Computed values

Task: estimate the DFT (r2SCAN) result for Nb at the (10-13)[1-210] symmetric tilt grain boundary of hcp Ru (Γ = 1/0.67 atoms/nm²) (remark: not checked against measurements; the host has moments that may be an artifact).
Answer: segregation energy to the free surface, referenced to a substitutional solute in bulk Ru, most favourable site on either fracture surface (negative favours segregation) -0.52 eV